Computed values

PdPt3S4 [P42/m], neutral Pt vacancy (site 1 of 2), 32-atom cell, from the pure elements
functional: N12
formation enthalpy: 1.92 eV

Ba2PdAg3Sb4 [P-4m2]
functional: r²SCAN+SOC
remark: doubtful
electronic DOS in a window of about ±0.4 eV centered on the Fermi energy: 0.383 states/eV per atom

Mg1 N4 Zr3 [I4/mmm], As_N defect (next to 2 Mg and 4 Zr), substituted fraction x = 1/20
functional: BEEF-vdW
electronic DOS in a window of about ±0.4 eV centered on the Fermi energy: 0.225 states/eV per atom

Ba4 Ga1 O8 Ta1 [Cmmm]
functional: PBE0
calculated maximum gap around the Fermi energy: 5.588 eV
calculated E_gap (HOMO-LUMO): 5.588 eV